Calculated properties

HSE06 on r²SCAN geometries run on β-Ga2O3 (C2/m) with 4.17% Ta occupancy of the Ga sublattice (N_Ta = 1.6×10²¹ cm⁻³), periodically repeated neutral dopants, site with 6 O neighbors and point symmetry m, r2SCAN lattice constants of the pristine host, no SOC (remark: this method missed its lab check) finished: increase in the optical gap ΔEg,opt (undoped host, rigid bands, equal electron density) = 1.395 eV, m*e,opt of the undoped host in the RBA at matched carrier density = 0.466 m₀, rigid-band unscreened plasma energy of the pristine host at equal electron density = 2.17 eV
LAK on r²SCAN geometries run on heavily magnesium-doped GaAlAs2 (P-4m2) with 12.5% gallium-site substitution (1.4×10²¹ cm⁻³), ordered alloy, neutral dopants in a periodic supercell, undoped r2SCAN lattice parameters, without SOC (remark: the same calculation in HSE06 missed its lab check) finished: optical band gap widening = 0.449 eV, hole effective mass from the plasma frequency = 0.578 m₀, Drude plasma frequency = 1.81 eV
TASK on r²SCAN+rVV10 geometries run on Nb-doped 2H-MoTe2 (P63/mmc) with 2% of Mo sites substituted (2.6×10²⁰ cm⁻³), layered bulk, neutral dopants in a periodic supercell, undoped r2SCAN+rVV10 lattice parameters, without SOC (remark: the same calculation in HSE06 missed its lab check; the sampled k-points may miss some valleys) finished: optical band gap widening = 0.022 eV, hole effective mass from the plasma frequency = 1.15 m₀, Drude plasma frequency = 0.557 eV
DFT (r2SCAN) run on In_Zn-doped MgZnO2 (Pmc21) at 6.25% site fraction, 1.3×10²¹ In/cm³, ordered alloy, neutral dopants in a periodic supercell, undoped r2SCAN lattice parameters, without SOC (remark: the same calculation in HSE06 missed its lab check) finished: increase in the optical gap ΔEg,opt (undoped host, rigid bands, equal electron density) = 1.109 eV, m*e,opt of the undoped host in the RBA at matched carrier density = 0.506 m₀, rigid-band unscreened plasma energy of the pristine host at equal electron density = 1.90 eV
LAK on r²SCAN+rVV10 geometries run on P_Se-substituted γ-InSe (R3m) at an P fraction of 6.25% on the Se site, 1.1×10²¹ cm⁻³, no SOC, bulk layered, periodic neutral dopants at the undoped r2SCAN+rVV10 lattice constants, 3m site beside 3 In, lower half of the layer in z (remark: the same calculation in HSE06 missed its lab check; another form is close in energy, and other methods may prefer it) finished: Moss–Burstein shift from rigid-band doping of the pure host to the same hole concentration = 0.878 eV, conductivity effective mass of the undoped host with the same number of holes in the rigid-band model = 0.677 m₀, unscreened plasma energy Ep for an equal density of holes in the frozen band structure of the undoped crystal = 1.47 eV
TASK on r²SCAN geometries run on F-43m InSb host with tin incorporated at 3.12% of the indium lattice positions (4.5×10²⁰ cm⁻³), periodically arranged neutral impurities, cell dimensions from r2SCAN+rVV10 for the undoped crystal, no spin-orbit interaction (remark: the same calculation in HSE06 missed its lab check) finished: increase in the optical gap ΔEg,opt (undoped host, rigid bands, equal electron density) = 1.089 eV, m*e,opt of the undoped host in the RBA at matched carrier density = 0.192 m₀, rigid-band unscreened plasma energy of the pristine host at equal electron density = 1.80 eV
TASK on r²SCAN geometries run on F-43m GaSb host with germanium incorporated at 3.12% of the gallium lattice positions (5.5×10²⁰ cm⁻³), periodically arranged neutral impurities, cell dimensions from r2SCAN+rVV10 for the undoped crystal, no spin-orbit interaction (remark: the same calculation in HSE06 missed its lab check; the sampled k-points may miss some valleys) finished: increase in the absorption threshold energy on adding the same number of electrons to the undoped host in jellium = 0.597 eV, optical effective mass for the same electron doping modelled by a uniform neutralising background instead of dopants = 0.175 m₀, unscreened ħω_p (undoped host, same electron count, jellium background) = 2.08 eV
LAK on r²SCAN geometries run on Ta_Mg-doped MgZnO2 (Pmc21) at 6.25% site fraction, 1.3×10²¹ Ta/cm³, ordered alloy, periodic array of neutral dopants, at the undoped r2SCAN lattice, site symmetry 1, no spin-orbit coupling (remark: the same calculation in HSE06 missed its lab check; another form is close in energy, and other methods may prefer it) finished: increase in the optical gap ΔEg,opt (undoped host, rigid bands, equal electron density) = 1.094 eV, m*e,opt of the undoped host in the RBA at matched carrier density = 0.505 m₀, rigid-band unscreened plasma energy of the pristine host at equal electron density = 1.90 eV
DFT (r2SCAN) run on P42/mnm phase of SnO2 containing 1.1×10²¹ iodine atoms per cm³ in place of 2.08% of its oxygen atoms, dopants neutral and periodically arranged, cell fixed at undoped r2SCAN, Wyckoff site symmetry m, no SOC (remark: the same calculation in HSE06 missed its lab check; another form is close in energy, and other methods may prefer it) finished: increase in the optical gap ΔEg,opt (undoped host, rigid bands, equal electron density) = 1.486 eV, m*e,opt of the undoped host in the RBA at matched carrier density = 0.405 m₀, rigid-band unscreened plasma energy of the pristine host at equal electron density = 1.98 eV
LAK on r²SCAN geometries run on F-43m CdTe host with nitrogen incorporated at 3.12% of the tellurium lattice positions (4.5×10²⁰ cm⁻³), periodically arranged neutral impurities, cell dimensions from r2SCAN+rVV10 for the undoped crystal, no spin-orbit interaction (remark: the same calculation in HSE06 missed its lab check) finished: Moss–Burstein shift from rigid-band doping of the pure host to the same hole concentration = 0.250 eV, conductivity effective mass of the undoped host with the same number of holes in the rigid-band model = 0.619 m₀, unscreened plasma energy Ep for an equal density of holes in the frozen band structure of the undoped crystal = 1.00 eV
LAK on r²SCAN geometries run on rhombohedral InGaZnO4 (R3m) with B substituting for 11.1% of the Zn (1.4×10²¹ dopants per cm³), crystalline, separate Ga and Zn layers, periodic dopants (q = 0, site sym. m), undoped r2SCAN cell, w/o SOC (remark: the same calculation in HSE06 missed its lab check; another form is close in energy, and other methods may prefer it) finished: increase in the optical gap ΔEg,opt (undoped host, rigid bands, equal electron density) = 1.323 eV, m*e,opt of the undoped host in the RBA at matched carrier density = 0.466 m₀, rigid-band unscreened plasma energy of the pristine host at equal electron density = 2.01 eV
DFT (r2SCAN) run on iodine-doped cubic ZnS (space group F-43m), 3.12% S-site substitution, 8.0×10²⁰ cm⁻³, periodic neutral impurities, r2SCAN lattice of the undoped host, spin-orbit coupling neglected (remark: the same calculation in HSE06 missed its lab check) finished: increase in the optical gap ΔEg,opt (undoped host, rigid bands, equal electron density) = 1.116 eV, m*e,opt of the undoped host in the RBA at matched carrier density = 0.455 m₀, rigid-band unscreened plasma energy of the pristine host at equal electron density = 1.56 eV
LAK on r²SCAN geometries run on diamond-structure Ge (Fd-3m) in which V replaces 1.56% of the atoms (N_V = 6.8×10²⁰ cm⁻³), non-SOC calculation, ordered array of neutral impurities, host at its undoped r2SCAN lattice constants, conduction band edge defined at L (remark: the same calculation in HSE06 missed its lab check) finished: optical band gap widening = 0.626 eV, hole effective mass from the plasma frequency = 0.376 m₀, Drude plasma frequency = 1.58 eV
LAK on r²SCAN geometries run on CdS:Cl (wurtzite, P6₃mc) with Cl replacing 1.39% of the S atoms (2.8×10²⁰ cm⁻³), periodically arranged neutral impurities, cell dimensions from r2SCAN+rVV10 for the undoped crystal, no spin-orbit interaction (remark: the same calculation in HSE06 missed its lab check) finished: increase in the optical gap ΔEg,opt (undoped host, rigid bands, equal electron density) = 0.715 eV, m*e,opt of the undoped host in the RBA at matched carrier density = 0.317 m₀, rigid-band unscreened plasma energy of the pristine host at equal electron density = 1.10 eV
TASK on r²SCAN geometries run on F-43m GaSb host with tin incorporated at 3.12% of the antimony lattice positions (5.5×10²⁰ cm⁻³), periodically arranged neutral impurities, cell dimensions from r2SCAN+rVV10 for the undoped crystal, no spin-orbit interaction (remark: the same calculation in HSE06 missed its lab check) finished: optical band gap widening = 0.469 eV, hole effective mass from the plasma frequency = 0.305 m₀, Drude plasma frequency = 1.58 eV
HSE06 on r²SCAN geometries run on F-43m CdTe host with lithium incorporated at 6.25% of the cadmium lattice positions (9.0×10²⁰ cm⁻³), periodically arranged neutral impurities, cell dimensions from r2SCAN+rVV10 for the undoped crystal, no spin-orbit interaction (remark: this method missed its lab check) finished: Moss–Burstein shift from rigid-band doping of the pure host to the same hole concentration = 0.392 eV, conductivity effective mass of the undoped host with the same number of holes in the rigid-band model = 0.616 m₀, unscreened plasma energy Ep for an equal density of holes in the frozen band structure of the undoped crystal = 1.42 eV